We ran r2SCAN meta-GGA on a Zn atom (bonded to 4 O; 3.55 Å from the defect) at an O vacancy (charge +2; the missing O was bonded to 1 In, 1 Ga and 1 Zn; nearest metals Zn at 2.2 Å, Ga at 2.5 Å, In at 2.7 Å, Ga at 3.2 Å and In at 3.4 Å) in InGaZnO4 quenched into the amorphous state at 3 K ps⁻¹ (remark: such values missed their lab check; a learned potential made the glass) and found that its ⁶⁷Zn NMR quadrupolar coupling parameter C_Q is 41.5 MHz and its electric-field-gradient (EFG) asymmetry η is 0.40.